r²SCAN predicts that an O atom (bonded to 1 In and 2 Ga; 2.42 Å from the defect) at interstitial H (charge -1; as H on metal; nearest metals Ga at 1.6 Å, In at 2.5 Å, Ga at 2.7 Å, Ga at 2.8 Å and In at 3.5 Å) in indium gallium oxide (amorphous, 1 In per 2 Ga) (remark: such values missed their lab check; a learned potential made the glass; usually not the lowest form at this charge; includes a lasting rearrangement of the glass) has a NQCC C_Q for ¹⁷O of 6.57 MHz and an asymmetry η_Q of the quadrupole coupling tensor of 0.65.

LAK on r2SCAN geometries gives an O atom (bonded to 2 Ga and 1 Zn; 3.11 Å from the defect) at an O vacancy (charge 0; the missing O was bonded to 2 Ga and 1 Zn; nearest metals Ga at 1.4 Å, Zn at 1.7 Å, Ga at 1.8 Å, Zn at 3.3 Å and Ga at 3.5 Å) in gallium zinc oxide (amorphous, 2 Ga per 1 Zn) (remark: such values missed their lab check; a learned potential made the glass) a NQCC C_Q for ¹⁷O of 4.72 MHz.

LAK on r2SCAN geometries gives an O atom (bonded to 2 Ga and 1 Zn at 1.83 to 1.93 Å) in amorphous Ga-Zn oxide (Ga:Zn = 5:1) (defect-free, quenched sample 4) (remark: such values missed their lab check; a learned potential made the glass) a NQCC C_Q for ¹⁷O of 4.48 MHz.

LAK on r2SCAN geometries predicts that an O atom (bonded to 2 In and 1 Ga; 3.84 Å from the defect) at interstitial H (charge -1; as H on metal; nearest metals Ga at 1.5 Å, Ga at 2.2 Å, Ga at 2.6 Å, Ga at 3.2 Å and Ga at 3.3 Å) in indium gallium oxide (amorphous, 1 In per 5 Ga) (remark: such values missed their lab check; a learned potential made the glass; usually not the lowest form at this charge) has a NQCC C_Q for ¹⁷O of -2.85 MHz.

LAK on r2SCAN geometries predicts that an O atom (bonded to 1 In and 2 Ga; 2.65 Å from the defect) at an O vacancy (charge +2; the missing O was bonded to 1 In, 1 Ga and 1 Zn; nearest metals Zn at 2.3 Å, In at 2.4 Å, Ga at 2.6 Å, In at 3.0 Å and In at 3.2 Å) in amorphous mixed oxide of indium, gallium and zinc in the atomic proportions 2:3:1 (remark: such values missed their lab check; a learned potential made the glass; includes a lasting rearrangement of the glass; the sign means little, as η is near 1) has a NQCC C_Q for ¹⁷O of 4.16 MHz.

LAK on r2SCAN geometries gives an O atom (bonded to 3 In and 1 Zn at 2.01 to 2.34 Å) in amorphous mixed oxide of indium, gallium and zinc in the atomic proportions 10:1:1 (sample 5, generated by quenching, no defect introduced) (remark: such values missed their lab check; a learned potential made the glass) a NQCC C_Q for ¹⁷O of 2.51 MHz.

r²SCAN predicts that an O atom (bonded to 1 In, 1 Ga and 1 Zn; 3.09 Å from the defect) at an O vacancy holding one H (charge +1; as H on metal; the missing O was bonded to 1 Ga and 3 Zn; nearest metals Zn at 1.8 Å, Zn at 2.0 Å, Zn at 2.3 Å, Ga at 2.9 Å and Zn at 3.4 Å) in amorphous mixed oxide of indium, gallium and zinc in the atomic proportions 2:1:3 (remark: such values missed their lab check; a learned potential made the glass) has a NQCC C_Q for ¹⁷O of 5.62 MHz and an asymmetry η_Q of the quadrupole coupling tensor of 0.32.

r²SCAN gives an O atom (bonded to 2 In and 1 Ga; 3.35 Å from the defect) at an O vacancy with one H 2.4 Å away (charge -1; as H on metal; the missing O was bonded to 2 Ga and 1 Zn; the metals nearest to the vacant site are Zn at 1.4 Å, Ga at 1.4 Å, Ga at 2.0 Å, Zn at 3.4 Å and Zn at 3.7 Å) in amorphous InGaZnO4 generated with a cooling rate of 3 K/ps (remark: such values missed their lab check; a learned potential made the glass; it may ionize in a larger cell; metals trap two of the electrons, and in HSE06 such forms are almost never as stable as charge +1) a NQCC C_Q for ¹⁷O of 3.46 MHz and an asymmetry η_Q of the quadrupole coupling tensor of 0.34.

r2SCAN with semicore states predicts that an O atom (bonded to 3 Ga at 1.85 to 2.04 Å) in gallium zinc oxide (amorphous, 1 Ga per 1 Zn) (sample 7, generated by quenching, no defect introduced) (remark: such values missed their lab check; a learned potential made the glass) has a NQCC C_Q for ¹⁷O of 3.37 MHz.

HSE06 on r2SCAN geometries gives an O atom (bonded to 3 In; to 4 In without the defect; 2.51 Å from the defect) at an O vacancy (charge 0; the missing O was bonded to 3 In; nearest metals In at 1.7 Å, In at 1.8 Å, In at 2.1 Å, In at 3.5 Å and In at 3.8 Å) in amorphous In-Zn oxide (In:Zn = 5:1) (remark: such values missed their lab check; a learned potential made the glass; it may ionize in a larger cell) a NQCC C_Q for ¹⁷O of 3.67 MHz.

HSE06 on r2SCAN geometries gives an O atom (bonded to 1 In and 2 Ga; 3.05 Å from the defect) at an O vacancy (charge +2; the missing O was bonded to 2 In, 1 Ga and 1 Zn; nearest metals In at 2.5 Å, Zn at 2.5 Å, In at 2.6 Å, Ga at 3.1 Å and Ga at 3.1 Å) in amorphous mixed oxide of indium, gallium and zinc in the atomic proportions 3:2:1 (remark: such values missed their lab check; a learned potential made the glass) a NQCC C_Q for ¹⁷O of 5.44 MHz.

HSE06 on r2SCAN geometries predicts that an O atom (bonded to 2 In and 1 Zn; 2.99 Å from the defect) at an O vacancy (charge +2; the missing O was bonded to 2 In and 1 Ga; nearest metals In at 2.0 Å, Ga at 2.1 Å, In at 2.7 Å, Zn at 3.1 Å and Ga at 3.1 Å) in amorphous mixed oxide of indium, gallium and zinc in the atomic proportions 4:1:1 (remark: such values missed their lab check; a learned potential made the glass) has a NQCC C_Q for ¹⁷O of 4.17 MHz.